DFT results

With hybrid DFT (HSE06), we obtain for the (100) CsKPdH₄ surface [I4̄m2] (6.1 Å film) an electron affinity χ of 1.10 eV. With HISS, we obtain for the (101̄0) RbKNaSb surface [P3̄m1] (14.6 Å film) (remark: doubtful: the gap is so narrow that the bands may be crossed or inverted) a theoretical smallest valence-to-conduction band gap at the same k-point of 0.085 eV. With PBEsol+DMFT, we obtain for SrCu₂O₃ [P2/m] a largest screened d-shell local moment in the paramagnetic phase of 0.796 μ_B and a max. instantaneous d moment of 0.921 μ_B. Calculations on the (010) surface of Pt6Ni5Si [Cmmm] (11.5 Å film) with DFT (PBEsol) yield a DOS within ~0.2 eV of EF of 1.364 states/eV per atom, a spin polarisation in the vicinity of the Fermi level of -42.21 % and a largest single-site spin moment (m_max) of 0.730 μ_B. Calculations on Sb on the Ge site in Na₂CdGeSe₄ [I4̄] (1 in 4) with DFT (r2SCAN) yield a lattice constant a of 6.728 Å, a cell parameter along the c axis of 10.37 Å, an average nearest-neighbor distance at the 4-coordinate dopant site of 2.625 Å and a relative change in volume per atom of 2.543 %. Calculations on a (110)-oriented slab of NbWMo (about 8 Å thick ({10-10} on the underlying hexagonal axes), with Ta for the outermost W) with DFT (LDA) yield a work function φ of 4.04 eV. With HISS, we obtain for a neutral Ca-site vacancy in Ca₂NiAgC [P4/mmm] (30-atom cell) a DOS within ~0.4 eV of EF of 0.269 states/eV per atom. With MACE-MPA-0 (machine-learned potential), we obtain for the (112̄0) NbInS₂ surface [P6̄m2] (6.6 Å film) a surface energy per unit area of 0.96 J/m^2. Calculations on the (111) surface of Co [Fm-3m] (8.0 Å film) with PET-OMat-S (machine-learned potential) yield a surface energy per unit area of 2.06 J/m^2. In experiments on Co (Fm-3m), the mean surface energy is 2.282 J/m² (high temperature, near melting point). Calculations on the (100) Ca₂Pd₆Sb surface [C2/m] (19.0 Å film) with DFT (r2SCAN) yield a surface energy per unit area of 1.17 J/m^2. Calculations on a neutral Se-site vacancy (next to 1 Sn and 2 Ti) in a sheet of ZrTi₂Sn₂Se₁₀ (30-atom cell) with hybrid DFT (HSE06) (remark: doubtful: the moment doesn't fit the electron count, so bands are partly filled on this k-mesh) yield a theoretical largest eigenvalue gap in the neighborhood of the Fermi level of 0.740 eV, a theoretical occupied-unoccupied gap of 0.000 eV, a total magnetic moment per cell of 1 μ_B and a largest single-site spin moment (m_max) of 0.523 μ_B. With DFT (PBEsol), we obtain for a neutral Ag-site vacancy (next to 4 Ag, 5 Ba and 1 Ga) in Ba₃Ag₈Ga₃ [P1̄] (28-atom cell) a DOS within ~0.4 eV of EF of 0.487 states/eV per atom. Calculations on the (112̄0) AlSiCN surface [P3m1] (10.8 Å film) with DFT (r2SCAN) yield a surface energy per unit area of 2.66 J/m^2. Calculations on the (101̄0) AlSiO₃ surface [P3̄1m] (12.3 Å film) with hybrid DFT (HSE06) yield an electron affinity χ of 1.60 eV. Calculations on the (010) surface of TiCo3Al2 [Cmmm] (12.2 Å film) with DFT (PBEsol) yield a magnetic moment per atom of 0.00 Bohr magnetons per atom. With r2SCAN+SOC, we obtain for Na on the Ca site in CaIn₃ [P6₃/mmc] (1 in 6) a DOS within ~0.4 eV of EF of 0.471 states/eV per atom. Calculations on Ag on the Cd site (next to 1 Se and 3 Te) in Cd₂Hg₂SeTe₃ [Pm] (1 in 8) with DFT (PBEsol) yield a ΔE_sub of 1.18 eV. Calculations on a neutral Ge-site vacancy (site 5 of 5) in ordered Sn₀.₁Ge₀.₉ [Imm2] (30-atom cell) with DFT (r2SCAN) yield an average outward breathing displacement of the defect's nearest neighbours of -0.239 Å and a largest atomic shift in the host crystal of 0.337 Å. Calculations on Mn₅Ge [Cmmm] with optPBE-vdW (remark: doubtful) yield a magnetic moment per atom of 0.50 Bohr magnetons per atom. With DFT (r2SCAN), we obtain for Re on the Cu site (site 1 of 2) in enargite-type Cu₃PSe₄ (1 in 12) a lattice constant a of 7.623 Å, a b-axis length of 6.832 Å, a cell parameter along the c axis of 6.512 Å, an average nearest-neighbor distance at the 4-coordinate dopant site of 2.315 Å and a relative change in volume per atom of 3.864 %. With AM05, we obtain for the (100) surface of Ba2PdPH [P21/m] (13.0 Å film) a surface energy per unit area of 0.27 J/m^2. Calculations on the (100) InGa₂Al₂P₅ surface [I4̄m2] (5.9 Å film) with DFT (PBEsol) yield an electron affinity χ of 5.13 eV. With SG4, we obtain for spinel MgGa₂O₄ [Fd3̄m] an aggregate compressional wave velocity VP of 7.337 km s⁻¹, a polycrystalline transverse sound velocity of 3.860 km s⁻¹ and a Debye temperature (elastic) of 588.1 K. With DFT (PBEsol), we obtain for the (101̄0) YbPdPb surface [P6̄2m] (6.8 Å film) a work function φ of 3.37 eV. With DFT (PBEsol), we obtain for V2CdCl6 [C2/m] (remark: not the ground state) a largest single-site spin moment (m_max) of 3.119 μ_B. Calculations on the (10-10) surface of SrAu2Cu [R-3m] (7.7 Å film) with SevenNet-l3i5 (machine-learned potential) yield a surface energy per unit area of 0.76 J/m^2. With SCAN+rVV10, we obtain for PtNi₃ [C2/m] a DOS within ~0.2 eV of EF of 0.492 states/eV per atom, a Fermi velocity averaged over the Fermi surface of 4.935 10⁵ m/s, a spin polarisation in the vicinity of the Fermi level of -26.11 % and a largest single-site spin moment (m_max) of 0.963 μ_B. With DFT (LDA), we obtain for Cu3Si [C2/m] a DOS within ~0.4 eV of EF of 0.305 states/eV per atom. Calculations on the (110) HfTi₄MoN₆ surface [C2/m] (8.6 Å film) with DFT (PBEsol) yield a DOS within ~0.2 eV of EF of 0.437 states/eV per atom. With DFT (r2SCAN), we obtain for Al3Pt2 [P-3m1] a lattice constant a of 4.211 Å, a cell parameter along the c axis of 5.191 Å, a density ρ of 9.814 g/cm^3, a ⟨dNN⟩ of 2.512 Å and a mean separation ⟨d⟩ between platinum and its 11 closest neighbors of 2.703 Å. Measurements on it find a = 4.209 Å (hexagonal). Measurements on Al3Pt2 (phase not stated) find a density of 9.862 g/cm³ (phase stable below 1794 K, X-ray). With HISS, we obtain for a (010)-oriented slab of Pt₅In (about 12 Å thick, with Ni for the outermost Pt) a DOS within ~0.2 eV of EF of 0.292 states/eV per atom, a spin polarisation in the vicinity of the Fermi level of 12.10 % and a largest single-site spin moment (m_max) of 0.945 μ_B. With mBEEF, we obtain for Ti₃CrN₄ [R3̄m] a DOS within ~0.4 eV of EF of 0.338 states/eV per atom, a spin polarisation in the vicinity of the Fermi level of -18.21 % and a largest single-site spin moment (m_max) of 2.536 μ_B.